When Mo_i in monoclinic ZrO2 (space group P2_1/c, No. 14) is calculated with r2SCAN meta-GGA, the nearest-neighbour Mo–O distance, charge state -1 is 2.12 Å.